Calculations on the band of the bend of OH bonded to two Hf (the higher in wavenumber of 2 such; 2 modes per cell) at the reacting site before the step O-H* + Hf(OMe)4 → O-Hf(OMe)3* + MeOH on hydroxylated monoclinic HfO2(-111), with 2.3 terminal OH and 2.3 bridging OH per nm² (1.3 nm² cell) with PBEsol (remark: such values missed their lab check in r2SCAN+rVV10) yield an ω_harm (intensity-weighted mean) of 1139 cm^-1.